Calculated properties

Q: What does optB88-vdW give for monoclinic Al$_{6}$RhRu$_{2}$ [C2/m] (at 15 GPa) (remark: doubtful)?
A: The DOS near E$_{F}$ (about ±0.2 eV) is 0.303 states/eV per atom.

Q: What does GGA-PBE give for rhombohedral Ga$_{2}$InO$_{6}$Sc [R3]?
A: The unit-cell parameter a is 5.280 Å, the cell parameter along the c axis is 14.01 Å, the volumetric mass density is 5.820 g/cm^3 and the nearest-neighbor distance averaged over all atoms is 1.990 Å.

Q: What does GGA-PBEsol give for antifluorite dimagnesium stannide?
A: The lowest Γ-point phonon frequency excluding acoustic modes (imaginary reported as negative) is 190.8 cm^-1.

Q: What does GGA-PBEsol give for orthorhombic Si$_{4}$TiV [F222]?
A: The DOS near E$_{F}$ (about ±0.2 eV) is 0.326 states/eV per atom.

Q: What does PET-OMat-S (machine-learned potential) give for monoclinic Co$_{2}$O$_{4}$PbPd [P2/m] (-1.5% uniaxial strain along [010])?
A: The strain-induced change in total energy is 2.031 meV atom⁻¹ and the σ (uniaxial, tension positive) is -3.654 GPa.

Task: estimate the AM05 result for hexagonal Cd$_{2}$HP [P-6m2] (at 6 GPa).
Answer: DOS near E$_{F}$ (about ±0.2 eV) 0.081 states/eV per atom

Task: estimate the r2SCAN+rVV10 result for trigonal AlB$_{3}$N$_{2}$Sb$_{2}$ [P3m1].
Answer: atomic volume 14.6 Å3/atom

Q: What does HSE06@PBE give for orthorhombic Au$_{2}$KO$_{4}$Rb [Amm2] (-3% biaxial strain in the (001) plane)?
A: The theoretical E$_{gap}$ is 3.26 eV.